With transition-state theory on CCSD(T)//ωB97M-V, we obtain for the gas-phase reaction BMe2(iBu) → BHMe2 + Me2C=CH2 (remark: not checked against measurements) a log10 k∞ (s⁻¹) at 200 °C of -1.6, a log10 k∞ (s⁻¹) at 300 °C of 0.8 and a log10 k∞ (s⁻¹) at 400 °C of 2.6.

With transition-state theory on CCSD(T)//PBE0-D3(BJ), we obtain for the gas-phase reaction BiH2(NEt2) → BiH2(NHEt) + C2H4 (remark: not checked against measurements) a log10 k∞ (s⁻¹) at 200 °C of -13.5, a log10 k∞ (s⁻¹) at 300 °C of -8.8 and a log10 k∞ (s⁻¹) at 400 °C of -5.4.